Calculated properties

Formula; System; Method; Remark; ⁶⁷Zn quadrupole coupling constant (C_Q) [MHz]
amorphous InGaZnO4 (cooled at 270 K/ps); "Zn atom (bonded to 4 O; 2.87 Å from the defect) at interstitial H (charge +1; as a hydroxyl; nearest metals Zn at 2.5 Å, Ga at 2.6 Å, In at 2.6 Å, Zn at 2.9 Å and In at 3.1 Å)"; HSE06 on r2SCAN geometries; "such values missed their lab check; a learned potential made the glass"; 32.5